Calculated properties

amorphous SiO2 with 4.1 OH/nm², bis(ethylcyclopentadienyl)ruthenium adsorbed on a full inhibitor layer of dichlorodimethylsilane (bound by SiMe2Cl2 + H* → SiC2H6Cl* + HCl; 2.8 per nm²), 1.45 nm² cell | r2SCAN+rVV10 (remark: not checked against measurements; one patch of a glass that a learned potential made; the slab has a lower form) | molecular adsorption energy (negative if bound) -0.62 eV
bare Ru(0001), HfCl4 adsorbed on a full inhibitor layer of isopropanol (bound by iPrOH → C3H7O* + ½ H2; 3.8 per nm²), less one molecule per cell,, 1.57 nm² cell | optB88-vdW//r2SCAN+rVV10 (remark: not checked against measurements; the inhibitors move aside, over an unknown barrier) | molecular adsorption energy (negative if bound) -3.01 eV
hydroxylated m-ZrO2(-111) surface (4.5 bridging OH/nm²), ethanol adsorbed, 1.33 nm² cell | ωB97M-V//r2SCAN+rVV10 (remark: not checked against measurements; includes a rearrangement of the surface) | molecular adsorption energy (negative if bound) -1.35 eV
amorphous Si3N4 with 4.3 NH2 and 4.3 NH per nm², butylamine adsorbed, 1.16 nm² cell | rev-vdW-DF2//r2SCAN+rVV10 (remark: not checked against measurements; one patch of a glass that a learned potential made; the slab has a lower form) | molecular adsorption energy (negative if bound) -0.82 eV
W (110), bare, Mo(CO)6 adsorbed on a full inhibitor layer of ethanethiol (bound by EtSH → C2H5S* + ½ H2; 6.1 per nm²), 1.48 nm² cell | r2SCAN+rVV10 (remark: not checked against measurements) | molecular adsorption energy (negative if bound) -0.36 eV
TiN(111) capped by 1 ML O in the next-layer N positions, with one in three O bearing H, MoO2Cl2 adsorbed, 0.93 nm² cell | RPBE//r2SCAN+rVV10 (remark: not checked against measurements; crowded by its periodic images; the adsorbed molecule is an ion) | molecular adsorption energy (negative if bound) -0.03 eV
amorphous Al2O3 with 7.2 OH/nm², bis(tert-butylimido)bis(dimethylamido)molybdenum adsorbed, 2.22 nm² cell | HSE06-D3(BJ)//r2SCAN+rVV10 (remark: not checked against measurements; includes a surface proton's move; one patch of a glass that a learned potential made; the slab has a lower form) | molecular adsorption energy (negative if bound) -1.75 eV
amorphous Si2N2O substrate exposing 1.7 NH2, 3.4 OH and 3.4 NH sites per square nanometer, SiCl4 adsorbed, 1.18 nm² cell | optB88-vdW//r2SCAN+rVV10 (remark: not checked against measurements; one patch of a glass that a learned potential made; the slab has a lower form) | molecular adsorption energy (negative if bound) -0.55 eV
NiSi(010) (bare, space group Pnma, shortest axis b), tricarbonyl(trimethylenemethane)ruthenium adsorbed, 1.13 nm² cell | RPBE//r2SCAN+rVV10 (remark: not checked against measurements; a lower, reacted state exists; the adsorbed molecule has a nearly broken bond; the slab has a lower form) | molecular adsorption energy (negative if bound) 0.27 eV
amorphous HfO2 with 6.7 OH/nm², bis(cyclopentadienyl)dimethylhafnium adsorbed on a full inhibitor layer of butanethiol (bound by BuSH + OH* → C4H9S* + H2O; 3.3 per nm²), 1.19 nm² cell | HSE06-D3(BJ)//r2SCAN+rVV10 (remark: not checked against measurements; one patch of a glass that a learned potential made) | molecular adsorption energy (negative if bound) -0.75 eV
amorphous TiO2 with 4.1 OH/nm², bis(ethylcyclopentadienyl)ruthenium adsorbed, 1.46 nm² cell | HSE06-D3(BJ)//r2SCAN+rVV10 (remark: not checked against measurements; one patch of a glass that a learned potential made) | molecular adsorption energy (negative if bound) -1.48 eV